Calculated properties

Q: What does DFT (r2SCAN) give for IrO2 [P42/mnm] (+1.5% uniaxial strain along [001])?
A: The electrical resistivity at 300 K is 8.5 uOhm cm.
In experiments on unstrained IrO2 (rutile, P42/mnm), the resistivity is 49 μΩ cm (300 K).

Q: What does DFT (r2SCAN) give for LaNi₃Cu₂ [#191] (+2.4% (0001) biaxial strain)?
A: The strain along the (0001) plane normal is -1.617 %.

Task: estimate the PET-OMAD-S (machine-learned potential) result for PbCd₂S₃ [#44].
Answer: mean atomic volume 27.7 Å3/atom

Task: estimate the HSEsol result for In₂Ga₅P₄As₃ [#8].
Answer: electron effective mass 0.09 m0

Task: estimate the DFT-PBEsol result for RbSe₃Br [#160] (remark: doubtful).
Answer: mean clamped-ion dielectric constant 5.503 and polarization-averaged long-wavelength refractive index 2.346

Task: estimate the DFT (r2SCAN) result for Mg₃GeC₂N₆ [#12].
Answer: harmonic mean of the directional hole effective masses 1.084 m0

Task: estimate the PET-OMAD-S+D3(BJ) (machine-learned potential) result for Li₄HCl₂Br [#10].
Answer: formation energy from the elements -1.48 eV atom⁻¹

Q: What does DFT (r2SCAN) give for Pt3Al [Fm-3m]?
A: The lowest zone-centre optic mode frequency (negative when imaginary) is 72.02 cm⁻¹.

Task: estimate the DFT-PBEsol result for Sc₃GaP₄ [#6].
Answer: formation energy from the elements -0.91 eV atom⁻¹

Task: estimate the r2SCANh result for YSc₅AlN₇ [#160] (-2% axial strain in the [1-100] direction).
Answer: mean atomic volume 11.2 Å3/atom

Q: What does HSE12s give for ScCd₂ [#191] (remark: without LO-TO splitting)?
A: The highest-frequency Γ mode without LO–TO splitting is 163 cm⁻¹.

Task: estimate the AM05 result for SrAg₂PbCl₆ [#148].
Answer: calculated VBM–CBM gap 3.13 eV

Q: What does optB88-vdW give for trimolybdenum phosphide [#223] (in the V₃P lattice)?
A: The density of states N(E) averaged over approximately E_F ± 0.2 eV is 0.486 states/eV per atom.

Q: What does DFT (r2SCAN) give for Ra₂AsI [#166]?
A: The calculated VBM–CBM gap is 1.57 eV.

Task: estimate the HSEsol result for Pt5Pd [P4/mmm].
Answer: density of states N(E) averaged over approximately E_F ± 0.2 eV 1.340 states/eV per atom

Q: What does GAM give for ordered HgS₀.₂₅Se₀.₅Te₀.₂₅ [#115] (in the Cd₄SSe₂Te lattice)?
A: The lowest zone-centre optic mode frequency (negative when imaginary) is 11.59 cm⁻¹.

Task: estimate the PET-MAD-S 1.6 (machine-learned potential) result for Ga₂Al₂PN₃ [#156].
Answer: C44 71.62 GPa, Poisson's ratio (Voigt–Reuss–Hill average) 0.286, Vickers hardness predicted by an empirical model 11.46 GPa, polycrystalline longitudinal elastic wave velocity v_l 7.691 km/s, transverse wave speed c_T in a polycrystalline solid 4.210 km/s and θ_D from the mean sound velocity 595.6 K

Q: What does DFT (LDA) give for MoSiGe [P3212] (at 9 GPa) (remark: without LO-TO splitting)?
A: The highest-frequency Γ mode without LO–TO splitting is 383 cm⁻¹.

Task: estimate the hybrid DFT (HSE06) result for sodium aluminium hydride [#63] (in the NaGaH₄ lattice).
Answer: calculated VBM–CBM gap 5.99 eV

Task: estimate the HISS result for ordered CsAgSe₀.₅Te₀.₅ [#187].
Answer: electron effective mass 0.17 m0

Task: estimate the rSCAN result for ordered Cd₀.₂₅Hg₀.₂₅Zn₀.₅Se [#160].
Answer: calculated VBM–CBM gap 0.49 eV

Q: What does hybrid DFT (HSE06) give for ZrWCoSi₂ [#22]?
A: The total magnetic moment per atom is 0.56 μB per atom.

Task: estimate the DFT (r2SCAN) result for FeCu₃Si₆N₆ [#162].
Answer: mean atomic volume 20.4 Å3/atom

Q: What does hybrid DFT (HSE06) give for MnAu₄ [#87]?
A: The density of states N(E) averaged over approximately E_F ± 0.2 eV is 0.241 states/eV per atom, the spin polarization ratio near the Fermi energy is -3.90 % and the highest spin moment of any atom is 4.550 Bohr magnetons.
As measured, it has an ordered moment of 4.15 μB (for Mn, ordered alloy).